DFT results

Task: estimate the CHGNet 0.3.0 (machine-learned potential) result for Fe6Co5Ni in Cmmm (+1% biaxial strain in the (001) plane) (remark: doubtful: it relaxed to a cell whose proportions differ from the given one's by over 8%).
Answer: volume per atom 11.4 A^3/atom

Q: What does PET-MAD-S 1.6 (machine-learned potential) give for ScBAs2 in Cm, No. 8 (-1.5% biaxial strain in the (001) plane)?
A: The volume per atom is 17.2 A^3/atom.